{"formula": "HfCr2Al5", "sg": "C2/m, monoclinic", "xc": "DFT (r2SCAN)", "density of states N(E) averaged over approximately EF ± 0.4 eV [states/eV per atom]": 0.586}
{"formula": "TiW3", "sg": "R-3m, rhombohedral", "xc": "vdW-DF3-opt2", "density of states N(E) averaged over approximately EF ± 0.4 eV [states/eV per atom]": 0.830}
{"formula": "Fe3Co3Ni4", "sg": "P3m1, trigonal", "xc": "HLE17", "density of states N(E) averaged over approximately EF ± 0.4 eV [states/eV per atom]": 0.888, "spin polarisation of the electronic states near the Fermi level [%]": -74.94, "largest on-site spin moment [μB]": 2.788}
{"formula": "ScNi2Zn10", "sg": "P-1, triclinic", "case": "neutral Zn vacancy (site 5 of 6), 26 atoms per supercell", "xc": "HSE03", "density of states N(E) averaged over approximately EF ± 0.4 eV [states/eV per atom]": 0.347}
{"formula": "dihafnium sulfide", "sg": "P63/mmc, hexagonal", "xc": "SG4", "density of states N(E) averaged over approximately EF ± 0.4 eV [states/eV per atom]": 0.463}
{"formula": "Mg9LaY2", "sg": "C2/m, monoclinic", "case": "neutral Mg vacancy (site 2 of 3), 36 atoms per supercell", "xc": "hybrid DFT (HSE06)", "density of states N(E) averaged over approximately EF ± 0.4 eV [states/eV per atom]": 0.714}
{"formula": "ordered Hf0.5Ti0.5Ni2", "sg": "F-43m, cubic", "case": "Co incorporated on the Ni sublattice, 1 of 16 replaced", "xc": "r2SCAN+rVV10", "density of states N(E) averaged over approximately EF ± 0.4 eV [states/eV per atom]": 0.979}
{"formula": "Zr6Co6Li2Ni", "sg": "Immm", "xc": "DFT (r2SCAN)", "density of states N(E) averaged over approximately EF ± 0.4 eV [states/eV per atom]": 0.835, "mixing energy relative to Zr2Co2Li and Zr2Co2Ni in the Immm structure [meV atom⁻¹]": -2.433}
{"formula": "LaScNi10", "sg": "Pmmm", "case": "neutral Ni vacancy (site 5 of 5), 24-atom cell", "xc": "DFT (PBEsol)", "density of states N(E) averaged over approximately EF ± 0.4 eV [states/eV per atom]": 1.229, "spin polarisation of the electronic states near the Fermi level [%]": -25.69, "total magnetic moment per cell [μB]": 4.993, "largest on-site spin moment [μB]": 0.406}
{"formula": "In4NP2As", "sg": "Pmm2", "xc": "r2SCAN+SOC", "density of states N(E) averaged over approximately EF ± 0.4 eV [states/eV per atom]": 0.032}
{"formula": "Ru2B3C", "sg": "Fmm2, orthorhombic", "xc": "DFT-LDA", "density of states N(E) averaged over approximately EF ± 0.4 eV [states/eV per atom]": 0.437}
{"formula": "ScCu5Ga7", "sg": "Cm, monoclinic", "xc": "hybrid DFT (HSE06)", "density of states N(E) averaged over approximately EF ± 0.4 eV [states/eV per atom]": 0.216}
{"formula": "V13Cr3", "sg": "Amm2, orthorhombic", "xc": "HSE12s", "density of states N(E) averaged over approximately EF ± 0.4 eV [states/eV per atom]": 1.096}
{"formula": "Hf2TiNi2", "sg": "C2/m, monoclinic", "xc": "HSEsol", "density of states N(E) averaged over approximately EF ± 0.4 eV [states/eV per atom]": 0.764}
{"formula": "BaCu3O4", "sg": "Cmmm", "case": "W substituting for Cu (site 1 of 2), 1 in 12", "xc": "DFT (PBEsol)", "remark": "doubtful: the moment doesn't fit the electron count, so bands are partly filled on this k-mesh", "density of states N(E) averaged over approximately EF ± 0.4 eV [states/eV per atom]": 0.318, "spin polarisation of the electronic states near the Fermi level [%]": -20.61, "total magnetic moment per cell [μB]": 2.831, "largest on-site spin moment [μB]": 0.378}
{"formula": "PdCoGe", "sg": "P4/nmm, tetragonal", "xc": "DFT (r2SCAN)", "density of states N(E) averaged over approximately EF ± 0.4 eV [states/eV per atom]": 0.605, "spin polarisation of the electronic states near the Fermi level [%]": -70.19, "largest on-site spin moment [μB]": 1.038}
{"formula": "Mg15Sc", "sg": "P-6m2", "xc": "DFT (r2SCAN)", "density of states N(E) averaged over approximately EF ± 0.4 eV [states/eV per atom]": 0.458}
{"formula": "CaLaPt4", "sg": "F-43m, cubic", "case": "Ni incorporated on the Pt sublattice, 1 of 16 replaced", "xc": "DFT (PBEsol)", "density of states N(E) averaged over approximately EF ± 0.4 eV [states/eV per atom]": 0.594}
{"formula": "Ca2Ag4ZnGa3", "sg": "C222, orthorhombic", "case": "In incorporated on the Ga sublattice (4-fold site), 1 of 9 replaced", "xc": "HISS", "density of states N(E) averaged over approximately EF ± 0.4 eV [states/eV per atom]": 0.374}
{"formula": "HfZr2Rh2NiAl3", "sg": "Cm, monoclinic", "case": "neutral Rh vacancy, 27 atoms per supercell", "xc": "hybrid DFT (HSE06)", "density of states N(E) averaged over approximately EF ± 0.4 eV [states/eV per atom]": 0.453}
{"formula": "L12 PdCu3", "sg": "Pm-3m, cubic", "xc": "HISS", "density of states N(E) averaged over approximately EF ± 0.4 eV [states/eV per atom]": 0.226}
{"formula": "IrPdNi2Si2", "sg": "P4mm, tetragonal", "case": "Ge incorporated on the Si sublattice (next to 1 Ir, 4 Ni and 4 Pd), 1 of 8 replaced", "xc": "DFT (PBEsol)", "density of states N(E) averaged over approximately EF ± 0.4 eV [states/eV per atom]": 0.410}
{"formula": "Co5NiB2", "sg": "Pmn21", "case": "C substituting for B (site 2 of 2), 1 in 8", "xc": "hybrid DFT (HSE06)", "density of states N(E) averaged over approximately EF ± 0.4 eV [states/eV per atom]": 0.222, "spin polarisation of the electronic states near the Fermi level [%]": -10.49, "total magnetic moment per cell [μB]": 33.72, "largest on-site spin moment [μB]": 1.854}
{"formula": "AgCu2", "sg": "C2/m", "case": "Au substituting for Ag (13-fold site), 1 in 12", "xc": "HISS", "density of states N(E) averaged over approximately EF ± 0.4 eV [states/eV per atom]": 0.231}